Computed values

- a bilayer of GaSe-type Ga2SSe (Se-Ga-Ga-S from the bottom) on H-MoTe2 in AbA CaaC stacking, sites lettered from the bottom, anions in capitals, strained to a common lattice: rev-vdW-DF2 (remark: not checked against measurements) calculated E_gap 0.96 eV
- Cl_Co defect 3.0 Å beneath the Co/Si-terminated (100) surface of CoSi, Cl shifts off the site during geometry optimization: BEEF-vdW on rescaled rev-vdW-DF2 geometries (remark: the same calculation in rev-vdW-DF2 missed its lab check on pure metals; reference state: metastable, as a structure with a displaced host atom lies lower) segregation energy relative to the equivalent site 4.3 Å below the surface (negative if this site is favored) -1.17 eV
- shorted capacitor of polar (Pca21) Hf0.5Zr0.5O2 (001) on Ti-ended TiN(111) and under W(110), 8 cation planes thick, ordered alloy, rock-salt TiN and bcc W strained to fit the film, abrupt single-domain model, polarization counted from cubic fluorite, polarized away from the top interface, planes counted from the interface that the polarization points away from: r²SCAN+rVV10 (remark: not checked against measurements; the film became distorted at an interface) cation–anion polar displacement along the film normal in cation plane 2 0.23 Å, cation–anion polar displacement along the film normal in cation plane 3 0.24 Å, cation–anion polar displacement along the film normal in cation plane 4 0.24 Å, cation–anion polar displacement along the film normal in cation plane 5 0.24 Å, cation–anion polar displacement along the film normal in cation plane 6 0.24 Å, cation–anion polar displacement along the film normal in cation plane 7 0.16 Å
- baddeleyite-type hafnium(IV) oxide, point defect Mn_Hf, charge +1, spin 2, about C1 symmetry, nucleus: O with 1 Mn at 2.07 Å and 3 Hf at 2.20 to 2.54 Å, 2.07 Å from the atom with the most spin: DD-PBE0 on HSE06 geometries (remark: the ground state is unsure) isotropic hyperfine interaction with the oxygen-17 nucleus -3.62 MHz, A_dip(¹⁷O) (A∥ = A_iso + 2A_dip) -4.07 MHz, ¹⁷O quadrupole coupling constant -2.91 MHz, net spin within the atom's Voronoi cell 0.082 electrons
- iridium (Ir) (space group No. 225), Ti diffusion by exchange with a vacancy, substitutional on the Ir site, paired with V_Ir: r2SCAN meta-GGA (remark: this method missed its lab check on differences between solutes; a lower, disordered structure isn't counted) diffusion activation energy at the equilibrium vacancy concentration 4.42 eV, extrinsic diffusion activation energy (fixed vacancy concentration) 2.76 eV
- polar orthorhombic (Pca21) HfO2 with Ni on 9.38% of the cation sites and compensating vacancies on 4.69% of the O sites, stress-free, one quasi-random Hf29Ni3O61 cell, uniform polarization reversal with oxygen crossing the cation planes, through Pbcm: r²SCAN+rVV10 (remark: not checked against measurements) energy barrier to polarisation reversal, ΔEb 166.6 meV per formula unit, E_reversed − E_initial (dopants fixed in place) 44.4 meV per formula unit, Ps = ΔP/2 along the c axis 71.3 μC/cm²
- gaseous WFCl⁻, anion of: chlorofluorotungsten: ωB97M-V//ωB97X-D3(BJ) (remark: a ground state's spin is unsure) 2S+1 (ground state) 4
- SiHF2* → SiF2* + H* on the Si-terminated NbSi2(10-12) surface: RPBE//rev-vdW-DF2 activation energy from the adsorbed reactant 0.25 eV
- Cu2O (space group Pn-3m), interstitial Li, in the lowest form on its migration path: r2SCAN meta-GGA (remark: not checked against measurements) relaxation volume at charge +1, Fermi level at the top of the valence band -8.6 Å3, relaxation volume (charge state +1, electron reservoir at the CBM) -5.7 Å3
- V2B3 (space group No. 63), r2SCAN-relaxed structure, c < a < b: r2SCAN meta-GGA Fermi velocity averaged over the Fermi surface 4.38 ×10⁵ m/s
- acetic acid adsorbed on bare rutile SnO2(110), coverage 0.78 per nm², intact: r²SCAN+rVV10 (remark: at best metastable, as a reacted form is lower in r2SCAN+rVV10) net QTAIM charge of the adsorbate 0.06 e, adsorption-induced change in vacuum level, ΔE_vac -0.77 eV
- single Li atom on freestanding 1T-TiS2 monolayer with two S vacancies at nearest sites on opposite faces: r²SCAN+rVV10 (remark: not checked against measurements; the empty opening is metastable; assumes that the spin changes freely) penetration barrier through the sheet from the landing site 1.61 eV